First-principles data

B2 lead selenide
functional: DFT-LDA
ΔHf: -0.32 eV per atom
experiment: PbSe (Fm-3m): formation enthalpy -102.9 kJ/mol (298 K)

titanium nitride, -1% axial strain in the [110] direction
functional: MEAM (force field)
lowest zone-centre optic mode frequency (negative when imaginary): 536.9 cm⁻¹